First-principles data

## Bi<sub>4</sub>TeSe<sub>2</sub> (space group C2/m, #12)
PBE+D3(BJ) results
mixing energy relative to Bi<sub>4</sub>Te<sub>3</sub> and Bi<sub>4</sub>Se<sub>3</sub> in the R-3m structure: 13.34 meV/atom